Simulation summary

r2SCAN on HSE06 geometries run on diamond cubic Si (Fd-3m, #227), substitutional Sn neighboring substitutional N, charge 0, spin 1/2, about C3v symmetry, nucleus: Si with 4 Si at 2.34 to 2.36 Å, 3.94 Å from the atom with the most spin, mean of 3 alike finished: integrated spin magnetization in the atom's Voronoi volume = 0.024 electrons
HSE06 on r2SCAN geometries run on amorphous InGaZnO4, In atom (bonded to 4 O; to 5 O without the defect; 2.70 Å from the defect) at interstitial H (charge -1; as a hydroxyl; nearest metals Zn at 2.6 Å, Ga at 2.7 Å, In at 2.7 Å, Zn at 2.8 Å and Ga at 2.8 Å) (remark: such values missed their lab check, which had only other elements; a learned potential made the glass; metals trap two of the electrons, and in HSE06 such forms are almost never as stable as charge +1) finished: C_Q (e²qQ/h) of ¹¹⁵In = -242 MHz
DFT-HSE06 run on Si dangling bond (backed by three O) with added H near the interface of nitrided SiO2 on Si(001), 5.9 Å deep in a-SiO2, measured from interface 1 (remark: one site in one model; a lower structure may be missing; this method missed its lab check) finished: detachment energy of hydrogen as a free atom, with the charge state staying at 0 = 4.10 eV, binding energy relative to an isolated H atom with the Fermi level at the Si valence band maximum (positive = bound) = 3.92 eV, E_bind (isolated H atom reference, EF = EV + Eg/2 of Si, > 0 if bound) = 4.10 eV, dissociation energy to release a free H atom with the Fermi level at the CBM of Si (positive if bound) = 4.10 eV
r2SCAN+rVV10 run on Y-doped wurtzite AlN (25% of cations replaced), dopants in full columns along [0001], Al36Y12N48 supercell, zero stress finished: piezoelectrically stiffened longitudinal sound velocity along the c axis = 8.96 km/s
r2SCAN+rVV10 run on OH-covered monoclinic HfO2(-111) (2.3 terminal OH nm⁻², 2.3 bridging OH nm⁻²), band of the Hf-O stretch of OH bonded to Hf (mixed with the torsion of OH bonded to Hf; one mode per cell) at the reacting site before the step O-H* + SiMe3(NMe2) → O-SiMe3* + HNMe2, 1.3 nm² surface cell (remark: not checked against measurements) finished: infrared intensity per cell for polarization perpendicular to the surface = 3.7 km/mol
r2SCAN+rVV10 run on a free-standing (101) film of 6 cation layers cut from rutile (P42/mnm) TiO2, 2×1 cell, with 2 × (O added as a peroxide) on each face per 50 Å² cell (remark: not checked against measurements) finished: mean bond length in cation plane 1 from each surface, averaged over both sides = 1.954 angstrom, mean bond length in cation plane 2 from each surface, averaged over both sides = 1.942 angstrom, mean bond length in cation plane 3 from each surface, averaged over both sides = 1.952 angstrom
CCSD(T)//PBE0-D3(BJ) run on gas-phase reaction Zr(NMe2)3(OEt) → Zr(NMe2)3 + OEt (remark: not checked against measurements) finished: ΔH_diss(298 K) of the bond = 488.0 kJ mol⁻¹
ωB97M-V//ωB97X-D3(BJ) run on the gas-phase dissociative ionization e⁻ + TaOBr2 → TaOBr⁺ + Br + 2 e⁻ (remark: not checked against measurements) finished: Eth (thermochemical, 0 K) = 12.39 eV
r2SCAN+rVV10 run on one Ta atom on free-standing monolayer 1H-WSe2 with a vacancy of one W and all its six Se neighbours (remark: this method missed its lab check; may not be converged; the empty opening is metastable) finished: saddle-point energy for permeation relative to the free atom = -8.92 eV, energy relative to bulk Ta at the transition state for passing through = -0.62 eV, transition-state energy of through-layer migration, adatom on the pristine layer as reference = -6.93 eV
HSE06 on r2SCAN geometries run on non-crystalline In-Zn oxide of metal composition In:Zn = 1:1, O atom (bonded to 1 In and 3 Zn; 2.78 Å from the defect) at interstitial H (charge -1; as a hydroxyl; nearest metals Zn at 2.4 Å, Zn at 2.5 Å, In at 2.5 Å, In at 2.6 Å and In at 2.7 Å) (remark: such values missed their lab check; a learned potential made the glass; it may ionize in a larger cell; metals trap two of the electrons, and in HSE06 such forms are almost never as stable as charge +1; includes a lasting rearrangement of the glass; the sign means little, as η is near 1) finished: C_Q(¹⁷O) = 3.07 MHz
DFT-r2SCAN run on chlorine segregated at the Mo(110)∥Ru(0001) coincidence interface, interfacial solute density of one atom per 1.05 nm², 15:16 surface cells in coincidence at 24.7°, ruthenium layer strained by 3% and 0.9% (remark: this method missed its lab check; an idealized interface, with no sites tried inside the Ru) finished: free-surface minus interface segregation energy per solute atom (Rice-Wang, negative = embrittling), with the solute on the Ru fracture surface = -4.51 eV, Δ(2γ_int), solute on the Ru fracture surface = -0.69 J m-2
r2SCAN+rVV10//rev-vdW-DF2 run on CH3C(CH2)CH3 ligand detachment from Rh(CH3C(CH2)CH3)(PF3)2* to give Rh(PF3)2* and CH3C(CH2)CH3* on the Al/Rh termination of RhAl(110) (remark: this method puts whole depositions too far uphill; a bond is so stretched that an adsorbate may be little more than its pieces) finished: reaction energy with each species adsorbed separately = -0.53 eV
rev-vdW-DF2 run on the reaction CH3NC(CH3)(O)NCH3* → CH3NC(CH3)O* + CH3N* on Ru(0001) (remark: this method missed its lab check) finished: forward activation barrier from the adsorbed reactant = 0.29 eV
rev-vdW-DF2//r2SCAN+rVV10 run on initially bare InP(110), after adsorbing 4.1 HBr per nm², removal of one surface atom as InBr3(g), 1.47 nm² cell (remark: not checked against measurements; an upper bound) finished: minimum removal energy over the sites sampled, any ligands coming from the surface = 3.76 eV
r2SCAN on r2SCAN+rVV10 geometries run on AlN(0001) slab with three F adatoms per four first-layer Al atoms, surface F atom (bonded to Al; 0.2 Å below the adsorbate-free surface's top heavy atom) beside reacted HCl (split into Cl (on Al) and H (on F)), adsorbed at an areal density of 1.00/nm² (remark: the slab has an unscreened polarization field; other products may be lower) finished: Bader effective charge of fluorine in the ground state = -0.87 e, Bader atomic charge q(F) in the core-hole final state, hole charge counted = -0.03 e
DFT-r2SCAN run on amorphous indium gallium zinc oxide with an atomic ratio of In:Ga:Zn = 1:1:4, Zn atom (neighbours O at 1.91, 1.95, 1.97 and 2.06 Å; H at 1.76 Å; nearest metal Ga at 3.08 Å; 1.76 Å from the defect) at interstitial H (charge 0; as H on metal; nearest metals Zn at 1.7 Å, Zn at 1.8 Å, Ga at 3.1 Å, Ga at 3.2 Å and Zn at 3.7 Å) (remark: a learned potential made the glass; the structure isn't a minimum in HSE06; this form is never the stable one in HSE06) finished: s-projected atomic spin population (PAW sphere) = -0.014 electrons, p-electron spin moment of the atom within its PAW sphere = -0.008 electrons, d-orbital spin population in the atom's PAW sphere = 0.094 electrons
DFT-r2SCAN run on orthorhombic HfO2 (Pbcn, nonpolar) doped with 6.25 cation% Ta and 3.12 anion% N, fully relaxed Hf30Ta2O62N2 supercell, one special quasi-random structure (remark: not checked against measurements) finished: pseudocubic lattice parameter, shortest axis = 4.898 angstrom, intermediate pseudocubic lattice parameter = 5.212 angstrom, longest pseudocubic lattice parameter = 5.739 angstrom
rev-vdW-DF2 run on substitutional As at a lattice site 4.5 Å below the stepped Rh(211) surface (remark: this method missed its lab check on pure metals) finished: E_form(As_Rh) with respect to AsH3(g) − 3/2 H2(g) and solid Rh = -0.75 eV
HSE06 ΔSCF on r2SCAN+rVV10 geometries run on α-cristobalite SiO2(101) surface with 4.9 single silanol groups per nm², C atom (in C6H14NSi; bonded to 2 H, N and C; one of 2 alike) of the adsorbed product of the step O-H* + SiMe3(NC4H8) → O-SiMe2(NC4H8)* + CH4, adsorbed at an areal density of 0.61/nm² (remark: its lab check passed, but had no case like this; the product may have lower forms) finished: carbon 1s ionisation energy referred to the adsorbate-free surface's vacuum level after calibration against a single measured line = 291.14 eV
transition-state theory on RPBE with r2SCAN+rVV10's prefactor run on a single Cu adatom at a close-packed step, with Ge in every second site of its edge, of Cu(100) (remark: the same calculation in r2SCAN+rVV10 missed its lab check on barriers; the added element's arrangement is assumed) finished: per-path rate constant for hopping along the foot of the step at 25 °C = 1.4e+07 s⁻¹, per-path rate constant for hopping along the foot of the step at 100 °C = 1.7e+08 s⁻¹, per-path rate constant for hopping along the foot of the step at 250 °C = 3e+09 s⁻¹, per-path rate constant for hopping along the foot of the step at 400 °C = 1.5e+10 s⁻¹
ωB97M(2) with measured sublimation enthalpies and rev-vdW-DF2's formation energy of the solid run on reaction Ti(C6H6)2(g) + 3 SiH3Cl(g) → TiSi2(s) + 2 C6H6(g) + SiHCl3(g) + 4 H2(g) (remark: the same calculation in ωB97M-V missed its lab check) finished: change in enthalpy on reaction, ΔH, at 298 K = -2.24 eV
optB86b-vdW run on a 3-layer stack of H-MoTe2 in AbA BcB CbC stacking, sites lettered from the bottom, anions in capitals (remark: not checked against measurements) finished: vertical distance between the adjacent surface atomic planes of layers 1 and 2, counted from the bottom = 3.449 angstrom, vertical distance between the adjacent surface atomic planes of layers 2 and 3, counted from the bottom = 3.406 angstrom
scalar-relativistic r2SCAN run on isolated Cs⁰–Hf⁰ atom pair, pair potential normalized to the Coulomb repulsion of the bare nuclei, lowest electronic state obtained (remark: not checked against measurements) finished: φ(r = 0.9 Å) = 0.00757, φ(r = 1 Å) = 0.00544, φ(r = 1.1 Å) = 0.00394
DFT-PBEsol run on Ca/Hf co-substituted wurtzite GaN with cation-site fractions of 8.33% Ca and 8.33% Hf, (0001) film, -2% biaxial strain, one Ga40Ca4Hf4N48 SQS (remark: not checked against measurements) finished: electromechanical coupling coefficient k_t² = 1.4 %
PBE0-D3(BJ)/SMD//B3LYP-D4 run on oxidation of the Ge–H bond in the SiGe cluster model Ge(GeH3)2(SiH3)–H by H2O2 in aqueous solution, +3 explicit H2O, 1 M etchant, 1-step oxidation (remark: this method missed its lab check; the change with temperature is unreliable; B3LYP-D4 and ωB97M-V disagree, so the saddle may be misplaced; ωB97M-V's barriers for Ge and SiGe are far above those from measured etch rates) finished: log₁₀(k_TST/s⁻¹) per bond (80 °C, [etchant] = 1 M) = -6.4
RPBE + harmonic transition-state theory on rescaled rev-vdW-DF2 geometries and vibrations run on O out-diffusion at the Al/Co-terminated CoAl(110) surface, oxygen overlayer of 10.3 atoms/nm² (7 per cell), most loosely bound atom migrating from its most stable interstitial site in the top 2.15 Å to its most stable adsorption site, others left adsorbed (remark: not checked against measurements; metastable, as a structure with another adatom moved lies lower; magnetic, but relaxed without spin) finished: log₁₀(k/s⁻¹) at 200 °C = 13.0, log₁₀(k/s⁻¹) at 300 °C = 13.1, log₁₀(k/s⁻¹) at 400 °C = 13.1
RPBE + transition-state theory with r2SCAN vibrations run on zirconium vacancy on the aluminum/zirconium-terminated (100) face of L1_2-ordered Zr3Al, most stable of the surface-atom displacements tried in the original surface cell (remark: the same calculation in r2SCAN missed its lab check on pure metals' adatoms; uses lower magnetic states in which it wasn't relaxed) finished: log10 of the defect diffusivity in cm²/s at 300 °C = -16.8, log10 of the surface-layer thickness–diffusivity product for mass transport (δD, cm^3 s^-1), 100 °C, at exact stoichiometry = -51.4, log10 of the surface-layer thickness–diffusivity product for mass transport (δD, cm^3 s^-1), 300 °C, at exact stoichiometry = -36.2, log10 of the surface-layer thickness–diffusivity product for mass transport (δD, cm^3 s^-1), 400 °C, at exact stoichiometry = -32.0
LAK on r2SCAN geometries run on amorphous In-Ga-Zn oxide (In:Ga:Zn = 2:2:1), In atom (bonded to 5 O; 3.69 Å from the defect) at interstitial H (charge +1; as a hydroxyl; nearest metals Ga at 2.4 Å, Ga at 2.4 Å, In at 2.9 Å, In at 3.1 Å and Ga at 3.1 Å) (remark: such values missed their lab check, which had only other elements; a learned potential made the glass) finished: C_Q (e²qQ/h) of ¹¹⁵In = 196 MHz
scalar-relativistic PBE0 run on isolated Rb⁰–Cd⁰ atom pair, most stable electronic state found, E = 0 for the dissociated atoms (remark: not checked against measurements) finished: E_int at R = 2.2 Å = 3.794 eV, E_int at R = 2.4 Å = 2.289 eV, E_int at R = 2.6 Å = 1.330 eV, E_int at R = 2.8 Å = 0.734 eV, E_int at R = 3 Å = 0.366 eV, E_int at R = 3.25 Å = 0.105 eV
PBE0-D3(BJ)//ωB97X-D3(BJ) run on gas-phase dissociative electron attachment e⁻ + GaMe2(NC4H8) → GaMe2 + NC4H8⁻, ligand: pyrrolidino (remark: not checked against measurements) finished: Eth (thermochemical, 0 K) = 2.79 eV
ωB97M(2) with measured sublimation enthalpies run on reaction MoBr4(g) + 1/2 Si2H6(g) → Mo(s) + SiBr4(g) + 3/2 H2(g) (remark: the same calculation in ωB97M-V missed its lab check) finished: change in enthalpy on reaction, ΔH, at 298 K = -2.95 eV
TASK on r2SCAN geometries run on 4H-SiC (space group P6₃mc) in which Te replaces 2.08% of the C atoms (1.0×10²¹ cm⁻³), periodic array of neutral dopants, site beside 4 Si (hexagonal), at the undoped r2SCAN lattice, site symmetry m, no spin-orbit coupling (remark: not checked against measurements; another form is close in energy, and other methods may prefer it) finished: valence-band shift ΔEv relative to the undoped crystal, aligned at the host cores = 0.115 eV, fraction of spectral weight preserved at the valence band edge = 80 %, tellurium character of the valence band edge = 11 %